## Na4Se3S (P3m1)
r²SCAN results
average volume per atom: 24.4 Å³/atom

## orthorhombic SrAl2S4 (Cccm, orthorhombic)
PET-OMat-S (machine-learned potential) results
enthalpy of formation: -1.47 eV atom⁻¹

## Sr2P2O2S3 (C2/m)
PBEsol+D3(BJ) results
remark: doubtful: it includes the strain energy of another functional's geometry
enthalpy of formation: -1.65 eV atom⁻¹

## rhombohedral InGaAl2N4 (R-3m, rhombohedral), under biaxial strain of +1% in the (0001) plane
PBEsol on HSE06 bands + spin-orbit coupling results
orientation-averaged electron mobility at 300 K: 452.1 cm²/(V s)
average electron mobility in the strained plane at 300 K: 430.2 cm²/(V s)
electron mobility μ_⊥ (perpendicular to the strained plane, T = 300 K): 495.7 cm²/(V s)
direction-averaged hole drift mobility at 300 K: 50.38 cm²/(V s)
average hole mobility in the strained plane at 300 K: 34.20 cm²/(V s)
mobility of holes along the normal to the strained plane at T = 300 K: 82.72 cm²/(V s)

## tetragonal WSi (P4/nmm, tetragonal)
r²SCAN results
Debye temperature (elastic): 511.1 K

## tetragonal BaFe2PAs (I4mm, tetragonal)
r²SCAN results
a: 3.845 Å
unit-cell edge length c: 12.57 Å
ρ: 6.341 g/cm³
⟨d_NN⟩: 2.441 Å
d_min(As–first shell): 2.301 Å
longest As bond length in the first coordination shell: 2.301 Å

## orthorhombic Mg2Hg2SSeTe2 (Cmm2, orthorhombic)
sX-LDA results
calculated smallest direct gap: 0.903 eV

## orthorhombic ScGaAl2N4 (Cmmm, orthorhombic), at a pressure of 4 GPa
r²SCAN results
a: 5.925 Å
unit-cell parameter b: 8.383 Å
unit-cell edge length c: 2.986 Å
ρ: 5.031 g/cm³
⟨d_NN⟩: 2.078 Å
d_min(Ga–first shell): 2.051 Å

## RuBiSe (P21/c)
GGA-PBEsol results
bulk modulus K: 123 GPa

## NiPt5Fe2 (I4/mmm), -3.6% biaxial strain in the (001) plane
EAM (force field) results
lowest optical-branch frequency at the BZ center (negative for an imaginary mode): 43.57 1/cm

## orthorhombic CdBe2S2Se (Imm2, orthorhombic), uniaxial strain ∥ [100]: -0.8%
DFT-LDA results
calculated E_gap: 1.60 eV

## trigonal Ta2V4C3N3 (P3m1, trigonal), using the Ta2Nb4C3N3 cell parameters
HSE results
electronic density of states near the Fermi level (within about 0.4 eV): 0.446 states/eV per atom

## tetragonal TaMo4 (I4/mmm, tetragonal)
PET-OMat-S (machine-learned potential) results
average volume per atom: 16.2 Å³/atom

## rhombohedral Mg3Zr2 (R-3m, rhombohedral)
GGA-PBEsol results
remark: without LO-TO splitting
top zone-centre optical mode: 247 1/cm

## Ag2ZnGeTe4 (I-42m)
GGA-PBEsol results
remark: without LO-TO splitting
top zone-centre optical mode: 216 1/cm

## orthorhombic BaSrCdAs2 (Cmc21, orthorhombic), using the BaSrMgAs2 cell parameters
TASK results
calculated smallest direct gap: 1.634 eV